First-principles data

When Li₂PdH₃ (C2/m) is calculated with r2SCAN, the calculated density is 3.99 g/cm^3, the decomposition energy ΔEd (compound minus competing phases) is 18 meV/atom, the atomization energy per atom is 2.78 eV/atom and the electronic density of states at the Fermi level N(EF) is 0.06 per eV per atom.

When vacancy-ordered double perovskite Cs2SnCl6 (Fm-3m) is calculated with r2SCAN, the calculated density is 3.44 g/cm^3 and the atomization energy per atom is 3.18 eV/atom.

When RbGeSbO₅ (Pna2₁) is calculated with r2SCAN, the calculated density is 4.89 g/cm^3, the decomposition energy ΔEd (compound minus competing phases) is -44 meV/atom and the atomization energy per atom is 4.51 eV/atom.

We ran r²SCAN+rVV10 on In₂GaAlSiTe₄ (P1) and found that its calculated density is 5.09 g/cm^3, its decomposition energy ΔEd (compound minus competing phases) is 35 meV/atom and its atomization energy per atom is 3.34 eV/atom.

When Ca (fcc, Fm-3m) is measured, the density is 1.54 g/cm³ (293 K, macroscopic). When calcium (Ca) (I4/mmm) is calculated with r2SCAN, the calculated density is 1.54 g/cm^3, the decomposition energy ΔEd (compound minus competing phases) is 16 meV/atom and the electronic density of states at the Fermi level N(EF) is 1.47 per eV per atom.

We ran r2SCAN on LaBiO₂Te (Cmcm) and found that its calculated density is 7.89 g/cm^3 and its atomization energy per atom is 4.96 eV/atom.

We ran r2SCAN on GaAl₃As₄ (R3m) and found that its calculated density is 4.09 g/cm^3, its decomposition energy ΔEd (compound minus competing phases) is 1 meV/atom and its atomization energy per atom is 3.72 eV/atom.

When La2TaNbO2N4 (P1) is calculated with r2SCAN, the calculated density is 7.94 g/cm^3, the decomposition energy ΔEd (compound minus competing phases) is 10 meV/atom and the atomization energy per atom is 6.89 eV/atom.

We ran r²SCAN+rVV10 on Ti₃Nb₃SbTe₁₃ (R3m) and found that its calculated density is 7.64 g/cm^3, its decomposition energy ΔEd (compound minus competing phases) is 39 meV/atom and its atomization energy per atom is 4.12 eV/atom.

When Nb₃W (Fm3̄m) is calculated with PBEsol, the calculated density is 11.34 g/cm^3, the decomposition energy ΔEd (compound minus competing phases) is 8 meV/atom and the electronic density of states at the Fermi level N(EF) is 1.07 per eV per atom.

We ran PBEsol on Sc2Ti2WIn (P4/mmm) and found that its calculated density is 7.05 g/cm^3, its decomposition energy ΔEd (compound minus competing phases) is 98 meV/atom and its electronic density of states at the Fermi level N(EF) is 1.13 per eV per atom.

When CdMn5Al4As4Se6 (R3m) is calculated with r2SCAN, the calculated density is 4.32 g/cm^3, the decomposition energy ΔEd (compound minus competing phases) is 28 meV/atom and the atomization energy per atom is 3.68 eV/atom.

When K₂HoF₅ (Pnma) is calculated with r²SCAN0, the calculated density is 4.50 g/cm^3 and the decomposition energy ΔEd (compound minus competing phases) is -20 meV/atom.

When NiHfO3 (R3c) is calculated with r²SCAN+U, the calculated density is 8.43 g/cm^3 and the decomposition energy ΔEd (compound minus competing phases) is 60 meV/atom.

We ran r2SCAN on CaMg2(CO3)3 (Cc) and found that its calculated density is 2.83 g/cm^3, its decomposition energy ΔEd (compound minus competing phases) is 42 meV/atom and its atomization energy per atom is 5.84 eV/atom.

We ran r2SCAN on TlAgS (Pbca) and found that its calculated density is 7.86 g/cm^3, its decomposition energy ΔEd (compound minus competing phases) is 36 meV/atom and its atomization energy per atom is 2.90 eV/atom.